Computed values

Ca6Sn2NF in Fm-3m; DFT-LDA; highest zone-centre vibration of the computed cell: 452.4 cm⁻¹